Calculated properties

compound & space group & theory & result \\
\hline
TlTaCl6 & C2/c, monoclinic & hybrid DFT (HSE06) & theoretical minimum direct energy gap 3.81 eV; theoretical E_g^SOC 3.73 eV \\
RaSnO3 & R-3m, rhombohedral & hybrid DFT (HSE06) & theoretical minimum direct energy gap 3.75 eV \\
ordered CdGeAs0.5P1.5 & C2, monoclinic & DFT (r2SCAN) & theoretical minimum direct energy gap 0.95 eV \\
Sn2Se3 (tin sesquiselenide) & Pnma, orthorhombic & HSE06+D3 & theoretical minimum direct energy gap 0.62 eV; ρ 6.28 g/cm^3; energy relative to competing phases 11 meV atom⁻¹ \\